First-principles data

L12 Au$_{3}$Ni; PBEsol (remark: without LO-TO splitting); highest Γ-point phonon frequency: 178 cm-1
tetragonal Cu$_{2}$CaGeTe$_{4}$ in I$\bar{4}$2m, #121, biaxial ε$_{∥}$ = -1.6%, (100) plane; r2SCAN (remark: without LO-TO splitting); highest Γ-point phonon frequency: 227 cm-1